First-principles data

NH₂- and NH-terminated a-Si₃N₄ (rearranged structure), recoil ejection of N from the surface, primary knock-on atom N, 2.80 Å deeper than the outermost atom, 3 N–Si bonds to the slab, directed along the normal toward vacuum, 1.16 nm² cell, 0 K
functional: r2SCAN
remark: a learned potential made the glass; on a coarse k-mesh that may miss the band edges
calculated slab E_g before the momentum kick: 4.21 eV

Cu (No. 225), Pd solute atom at the (100) surface, unreconstructed vicinal (9 1̄ 1) surface, steps along [011], terrace width 11.4 Å, one Pd atom per 7.6 Å of step length
functional: PBEsol
remark: the same calculation in r2SCAN+rVV10 missed its lab check
step-edge binding energy E_b (most favourable terrace site to most favourable step site, positive for attraction to the step): 0.09 eV
shift in step-edge energy per unit length for terrace-to-step transfer of palladium: -12 meV/Å
log10 enrichment factor of the preferred step site over the preferred terrace site from dilute-limit Boltzmann statistics at 25 °C: 1.5
log10 enrichment factor of the preferred step site over the preferred terrace site from dilute-limit Boltzmann statistics at 200 °C: 1.0
log10 enrichment factor of the preferred step site over the preferred terrace site from dilute-limit Boltzmann statistics at 400 °C: 0.7

twofold-coordinated N with a dangling bond (bonded to two Si) near the Si₃N₄/Si(001) interface, 0.0 Å into the Si from interface 2, total charge -1, reaction: N-H + H in a bond of the channel → bare N + H2
functional: r2SCAN
remark: one path at one site in one model; the bonds that change differ from those named; the end is hardly a minimum; not checked against measurements
reverse reaction barrier: 0.00 eV
total-energy change from initial to final state: 1.19 eV

corundum (Al₂O₃), Co in an interstitial position (Coᵢ), charge 0, spin 1/2, about C1 symmetry, nucleus: O with 4 Al at 1.84 to 1.94 Å, 2.53 Å from the atom with the most spin
functional: r2SCAN on HSE06 geometries
remark: this charge is never the stable one; in a test radical the isotropic part was over 25% off the all-electron value
¹⁷O A_iso: 46.7 MHz
axial component of the ¹⁷O hyperfine tensor, (A∥ − A_iso)/2: 3.20 MHz